derived from a search for surface states (r2SCAN) predicts that Sn$_6$GeO$_8$ (space group F$\bar{4}$3m, cubic) (remark: a learned potential puts a cut that couldn't be used 0.30 J/m² lower) has a share of the crystal's semilocal gap that the face keeps of 96 %.